Computed values

HgGaSeCl [P3m1, no. 156]
functional: r2SCAN+rVV10
average Bader volume of Hg: 37.2 Å³
average Bader volume of Ga: 13.2 Å³
average Bader volume of Se: 29.9 Å³
average Bader volume of Cl: 30.5 Å³

LaMg3Ru [P21/m]
functional: r²SCAN
average Bader volume of La: 24.7 Å³
average Bader volume of Mg: 16.6 Å³
average Bader volume of Ru: 42.3 Å³

TlLuS₂ (thallium lutetium sulfide) [P6₃/mmc, no. 194]
functional: r2SCAN+rVV10
average Bader volume of Tl: 28.5 Å³
average Bader volume of Lu: 13.7 Å³
average Bader volume of S: 27.9 Å³

Mg3Au4 [R-3]
functional: r²SCAN
average Bader volume of Mg: 5.6 Å³
average Bader volume of Au: 26.5 Å³